1. Ti2In5 [P4/mbm], Sb in dilute solid solution: r2SCAN (remark: it replaces In; with a chemical potential of -0.24 eV for the replaced atom) heat of solution from its element -0.22 eV
2. SrLa3O4Se3 [Amm2], (013) surface, ending in 2 O over Se: r2SCAN work function 4.17 eV
3. Sr2YInS5 [Cmc21], (100)-oriented surface, terminated by half a layer of Sr2YInS5, with Sr2YInS5 beneath: r2SCAN outer atoms move out from slab middle (Sr) -0.29 Å, outer atoms move out from slab middle (In) -0.21 Å, outer atoms move out from slab middle (Y) -0.38 Å
4. IGZO [P2/m], F_O–Sn_Ga center, an ordered alloy: PBE0 transition level above valence band (+2/0) 3.11 eV
5. tin(II) sulfide [Cmc21], (130)-oriented surface, S-terminated, with Sn beneath, from the bulk band edges: r2SCAN+rVV10 ionization energy 5.36 eV; vs lab value: SnS (Pnma): ionisation energy = 4.71 eV (single crystal, 300 K, XPS)
6. LaAuOSe [Cmme], (023)-oriented surface, Se-terminated, with La beneath: r2SCAN outer atoms move out from slab middle (Se) 0.84 Å
7. tungsten sulfoselenide [P-6m2], point defect Vac_S⁰, S-rich: r2SCAN+rVV10 unrelaxed formation energy 3.75 eV, change of net moment 0.0 μB
8. Ti0.5In1.5O3 [C2/c], chemically disordered alloy: r2SCAN+U mean nearest neighbour distances (Ti–O) 2.09 Å, mean nearest neighbour distances (In–O) 2.20 Å
9. Ba2Ni2Cu [R-3m], (0001) surface, ending in Ba over Ni: r2SCAN+rVV10 cleavage energy 39.8 meV/Å², tensile surface stress averaged over directions -0.3 N/m
10. SrZnPF [P4/nmm], Fe on Zn's site: r2SCAN with HSE06 band edges unpaired electrons (charge +1) 5, unpaired electrons (charge 0) 4, unpaired electrons (charge -1) 3
11. HgZn2S3 [Fdd2], point defect Vac_Zn, site 8a at 0 0 0.5, in the growth that favours it most: r2SCAN with HSE06 band edges (remark: further charges may be stable) formation energy with Fermi level in mid gap 1.45 eV
12. Y2ScN3 [P-3m1], (10-10)-oriented surface, YN-terminated, with ScN beneath: r2SCAN surface energy 2.74 J/m2
13. Mn(OH)Cl [Pnma], (001)-oriented surface, H-terminated, with Cl beneath, from the bulk band edges: r2SCAN+U+rVV10 electron affinity 1.83 eV
14. beryllium diphosphide [C2/c], interstitial Be diffusion, ion charge: 2, path: the easiest that leads in all three directions: r2SCAN on a learned potential's paths migration barrier in all three directions 0.59 eV
15. AgGaTeSe [I212121], (110)-oriented surface, Se-terminated, with AgGa beneath, from the bulk band edges: r2SCAN+rVV10 electron affinity 4.69 eV
16. CdAl4As4Se [R3m], point defect F_Se: r2SCAN with HSE06 band edges (remark: further charges may be stable) zero phonon line (hole capture at charge 0) 1.18 eV, relaxation energy (hole capture at charge 0) 0.70 eV, mean phonon energy (hole capture at charge 0) 15 meV, lower bound on the Huang Rhys factor (hole capture at charge 0) 47.0, classical barrier to nonradiative capture (hole capture at charge 0) 0.08 eV, emission peak if radiative (hole capture at charge 0) 0.48 eV